{"compound": "O5Te2Zn", "space_group": "Pbcn", "method": "DFT-r2SCAN", "B/G ratio": 2.21, "P-wave velocity VP [km/s]": 4.47, "transverse speed of sound [km/s]": 2.38, "mean sound speed [km/s]": 2.66, "θ_Debye [K]": 323, "minimal lattice thermal conductivity (k_min) [W/(m·K)]": 0.86}
{"compound": "CaTiPt2Al", "space_group": "I-4m2", "method": "DFT-r2SCAN", "average imaginary part of the interband relative permittivity (800–2500 nm)": 28}
{"compound": "BaIn5Rh", "space_group": "P4/mmm", "method": "DFT-r2SCAN", "V/N [Å³/atom]": 26}
{"compound": "AuGaMgZn", "space_group": "R3m", "method": "DFT-r2SCAN", "Fermi-level DOS projected onto Au 5d orbitals (per eV per Au atom)": 0.062, "Fermi-level DOS projected onto Zn 3d orbitals (per eV per Zn atom)": 0.007, "Fermi-level DOS projected onto Ga 4s orbitals (per eV per Ga atom)": 0.052, "Fermi-level DOS projected onto Ga 4p orbitals (per eV per Ga atom)": 0.40}
{"compound": "Pd2InGa", "space_group": "P21", "method": "DFT-r2SCAN", "color coordinate L*": 82, "CIELAB red-green coordinate a*": -1, "yellowness (b*)": 7, "metric chroma C*ab": 7}
{"compound": "Rh6Zn5Zr", "space_group": "Cmmm", "method": "DFT-r2SCAN", "elastic constant C44 [GPa]": 100, "elastic constant C55 [GPa]": 94.8, "elastic constant C66 [GPa]": 54.7}
{"compound": "AgAsBeO4", "space_group": "I-4", "method": "DFT-r2SCAN", "formation energy [eV/atom]": -1.6}
{"compound": "Fe2S3Ta", "space_group": "P21/m", "method": "r2SCAN+rVV10", "bulk modulus K [GPa]": 40}